Calculated properties

formula & symmetry & case & method & result \\
\hline
BiSc4Se3 & Pmmm & neutral H interstitial (H(i)), cell size N_atoms = 32 & HISS & density of states N(E) averaged over approximately EF ± 0.4 eV 0.437 states/eV per atom \\
Pt5Rh3 & I4/mmm & neutral vacancy on the Pt sublattice (V(Pt)) (next to 6 Pt and 6 Rh), cell size N_atoms = 32 & r2SCAN & density of states N(E) averaged over approximately EF ± 0.4 eV 1.474 states/eV per atom \\
WV4Zr & F-43m & neutral vacancy on the W sublattice (v(W)), cell size N_atoms = 24 & vdW-DF & density of states N(E) averaged over approximately EF ± 0.4 eV 1.299 states/eV per atom \\
MgRh2Pt & P4/mmm & Ca substituting for Mg, 1 in 8 & r2SCAN & density of states N(E) averaged over approximately EF ± 0.4 eV 0.777 states/eV per atom \\
ScYSb2 & P-3m1 & neutral vacancy on the Sc sublattice (V(Sc)), cell size N_atoms = 36 & PBEsol & density of states N(E) averaged over approximately EF ± 0.4 eV 0.364 states/eV per atom \\
HfCu2 & I4/mmm & Mn substituting for Hf, 1 in 9 & AM05 & density of states N(E) averaged over approximately EF ± 0.4 eV 0.438 states/eV per atom; electron spin polarization in an energy window around EF 0.27 %; total spin magnetic moment of the cell 4.429 μ_B; highest spin magnetic moment among all atomic sites 3.802 μ_B \\
Pd3Mg2As2 & C2/m & neutral Pd on the Mg site (Pd(Mg)), cell size N_atoms = 28 & MVS & density of states N(E) averaged over approximately EF ± 0.4 eV 0.374 states/eV per atom \\
La2InGe2 & P4/mbm & Pb substituting for In, 1 in 6 & PBEsol & density of states N(E) averaged over approximately EF ± 0.4 eV 0.468 states/eV per atom \\
YLa2Sb2 & P4/mbm & neutral vacancy on the Sb sublattice (V(Sb)), cell size N_atoms = 30 & OFR2 & density of states N(E) averaged over approximately EF ± 0.4 eV 1.018 states/eV per atom \\
CoCr7Mo2Sc2 & Pm & long dopant–dopant distance & r2SCAN & density of states N(E) averaged over approximately EF ± 0.4 eV 0.982 states/eV per atom; pairwise interaction energy ΔE_int (positive = repulsive) -0.120 eV \\
InAl2Cu9 & Immm & - & LDA & density of states N(E) averaged over approximately EF ± 0.4 eV 0.261 states/eV per atom \\
BiCuSr & P4/nmm & Ba incorporated on the Sr sublattice (Ba(Sr)), 25% Ba doping & PBEsol & density of states N(E) averaged over approximately EF ± 0.4 eV 0.152 states/eV per atom \\
Al2CoHf & P4/mmm & Zr incorporated on the Hf sublattice (Zr(Hf)), site fraction 1/8 & r²SCAN+rVV10 & density of states N(E) averaged over approximately EF ± 0.4 eV 0.505 states/eV per atom; highest spin magnetic moment among all atomic sites 0.851 μ_B \\
Ga13C2 & R-3m & - & LDA & density of states N(E) averaged over approximately EF ± 0.4 eV 0.291 states/eV per atom \\
AlIr2Mo & P4/mmm & Ru incorporated on the Ir sublattice (Ru(Ir)), site fraction 1/16 & r2SCAN & density of states N(E) averaged over approximately EF ± 0.4 eV 0.318 states/eV per atom \\
V2RhPt5 & Pbam & Au substituting for Pt (site 1 of 3), 1 in 20 & PBEsol & density of states N(E) averaged over approximately EF ± 0.4 eV 1.030 states/eV per atom; electron spin polarization in an energy window around EF 57.69 %; total spin magnetic moment of the cell 7.856 μ_B; highest spin magnetic moment among all atomic sites 1.247 μ_B \\